Computed values

## gaseous Cr(CO)3⁺, sextet, cation of: tricarbonylchromium
ωB97X-D3(BJ) results
Cr-C distance (center to ligand): 2.179 Å
C-Cr-C angle: 120 degrees

## gaseous Cr(CO)4⁺, sextet, cation of: tetracarbonylchromium
ωB97X-D3(BJ) results
remark: a ground state's spin is unsure
Cr-C distance (center to ligand): 2.180 Å
smallest C-Cr-C angle: 109 degrees
largest C-Cr-C angle: 110 degrees

## gaseous CrMe2⁻, sextet, anion of: dimethylchromium
ωB97X-D3(BJ) results
Cr-C distance (center to ligand): 2.195 Å
C-Cr-C angle: 180 degrees

## gaseous Cr(CO)6⁺, doublet, cation of: hexacarbonylchromium
ωB97X-D3(BJ) results
Cr-C distance (center to ligand): 1.995 Å
smallest C-Cr-C angle: 87 degrees
largest C-Cr-C angle: 180 degrees